Simulation summary

| compound | theory | result |
|---|---|---|
| Σ3(112) GB in W with S segregated to the large-volume substitutional site in a 4-fold supercell | PET-MAD (a learned potential, grain ang: 16, relaxed ang: 12) | segregation energy normalized by the number of defects -0.293 eV; excess volume 0.372 Å |
| Mo Σ3(111) GB with O interstitials at sites 1 and 3 in a 2× supercell | PET-MAD (a learned potential) | segregation energy normalized by the number of defects -1.95 eV; excess volume 0.592 Å |
| Cu Σ11(113) grain boundary with C at interstitial site 1 and C substituted at the loose site in a 3-fold supercell | PET-MAD (a learned potential) | segregation energy normalized by the number of defects -0.78 eV; grain boundary formation energy -0.443 J/m^2; excess volume 0.531 Å |
| Σ17(410) W GB (variant 2) with B_i in both voids 1 and 2 | PET-MAD (a learned potential) | segregation energy normalized by the number of defects -3.95 eV; excess volume 0.367 Å |
| a (10-13) grain boundary in Ru with C in hole 1 | PET-MAD (a learned potential) | segregation energy normalized by the number of defects -0.978 eV; grain boundary formation energy -0.0805 J/m^2; excess volume 0.264 Å |
| Ru (10-11) grain boundary with substitutional S at the loose site in a 2-fold supercell | PET-MAD (a learned potential) | segregation energy normalized by the number of defects 0.162 eV; grain boundary formation energy 0.497 J/m^2; excess volume 0.667 Å |
| (20-21) ruthenium grain boundary with boron atoms occupying interstices 1 and 3 | PET-MAD (a learned potential) | segregation energy normalized by the number of defects -1.31 eV; excess volume 0.475 Å |
| Σ5(210) Cu GB with S_Cu at the compressed site | PET-MAD (a learned potential) | segregation energy normalized by the number of defects -1.02 eV; excess volume 1.28 Å |
| Mo Σ7(123) GB with interstitial C at site 3 | r2SCAN (VASP, on a learned potential's structure, mesh ang: 32) | segregation energy normalized by the number of defects -1.54 eV; grain boundary formation energy 0.744 J/m^2 |
| a (20-21) grain boundary in Ru with O in hole 3 | DFT (r2SCAN) | segregation energy normalized by the number of defects -1.32 eV; grain boundary formation energy 0.129 J/m^2; excess volume 0.390 Å; specific GB resistivity γ 0.6114 fΩ m² |
| Σ3(112) copper boundary with one O atom inserted in cavity 1 and another in cavity 2 | PET-MAD (a learned potential) | segregation energy normalized by the number of defects -0.847 eV; grain boundary formation energy -1.08 J/m^2; excess volume 0.994 Å |
| Ir Σ11(113) GB with Si and H co-segregated to interstitial sites 1 and 2 respectively | PET-MAD (a learned potential) | segregation energy normalized by the number of defects -0.264 eV; grain boundary formation energy -0.233 J/m^2; excess volume 1.20 Å |
| a (11-23) grain boundary in Ru with F in hole 1 and F in hole 2 | PET-MAD (a learned potential) | segregation energy normalized by the number of defects -1.86 eV; grain boundary formation energy -0.535 J/m^2; excess volume 0.973 Å |
| Σ3(111) GB in Rh with Cl segregated to one large-volume and one small-volume substitutional site per 3-fold supercell | PET-MAD (a learned potential) | segregation energy normalized by the number of defects -0.832 eV; grain boundary formation energy -1.39 J/m^2; excess volume 2.77 Å |
| 2-fold supercell of the Σ11(113) copper grain boundary with one atom removed from the small-volume site | DFT (r2SCAN) | segregation energy normalized by the number of defects -0.0341 eV; grain boundary formation energy 1.22 J/m^2; excess volume 0.579 Å; specific GB resistivity γ 0.2157 fΩ m² |
| Σ17(334) boundary in tungsten with one Cl atom inserted in cavity 1 and another in cavity 3 | PET-MAD (a learned potential) | segregation energy normalized by the number of defects -2.84 eV; grain boundary formation energy -0.777 J/m^2; excess volume 1.06 Å |